Calculated properties

## hydrogen interstitial defect in a-In-Al-O, In/Al = 2/1, defect charge -1, H bridging two In at 1.74 and 2.44 Å, H to nearest O 2.43 Å
r2SCAN results
remark: a learned potential made the glass; this method's wavenumbers just missed their lab check
top harmonic frequency among the H vibrations: 1735 1/cm
net atomic charge of H from Bader analysis: -0.39 e

## an O vacancy holding one H in amorphous In2O3 (in cells of 150 atoms), charge -1, with H bonded to In at 1.81 Å, In at 2.19 Å, and 2.50 Å from the nearest O
r2SCAN results
remark: a learned potential made the glass; this method's wavenumbers just missed their lab check
top harmonic frequency among the H vibrations: 1390 1/cm
net atomic charge of H from Bader analysis: -0.46 e